According to r2SCAN meta-GGA, the V_{Si}–P_{Si} pair in α-quartz SiO2 (charge -3) (remark: such values missed their lab check; an unsure alignment; the frozen core may make Si's shifts 10 to 20% too large) has an initial-state ΔE_B(Si 2p), defective minus perfect crystal, for a single atom 1.8 Å from the defect centre (lower signed value of 2 site types there) of -2.70 eV, a Si 2p BE shift vs. defect-free bulk in the initial-state approximation (single atom 1.8 Å from the defect centre, higher-valued of 2 environments at this distance) of -2.19 eV, a Si 2p XPS binding energy shift from the pristine host (initial-state approximation, one atom 3.5 Å away from the defect center) of -3.85 eV, a Si 2p XPS binding energy shift from the pristine host (initial-state approximation, one atom 4.2 Å away from the defect center) of -1.97 eV and a Si 2p XPS binding energy shift from the pristine host (initial-state approximation, one atom 5.9 Å away from the defect center) of -3.35 eV.
At the r2SCAN meta-GGA level, the Au_{Si} defect in diamond cubic Si (charge -1) (remark: such values missed their lab check; the ground state's spin is unsure; one k-point can split like atoms by about 0.3 eV; the frozen core may make Si's shifts 10 to 20% too large) shows a Si 2p XPS binding energy shift from the pristine host (initial-state approximation, one atom 3.9 Å away from the defect center) of -0.45 eV and a Si 2p core-electron binding energy shift ΔCEBE referenced to defect-free bulk (initial-state model, mean of 3 atoms at a distance of 4.0 Å from the defect centre) of -0.43 eV.